C$_{12}$H$_{16}$Br$_2$CuN$_8$ (C2/c); r²SCAN+rVV10; magnetic moment at the Cu site: 0.66 Bohr magnetons
Ca1 O6 V2 Zn1 (P$\bar{1}$); HSE06; calculated lowest direct bandgap: 2.53 eV